DFT results

Compound  Space group  System  Functional  Remark  Substitution energy [eV]
B6 Ta1 Ti2  #191  C_{B} center, substitution level 1/18  r2SCAN  doubtful  2.12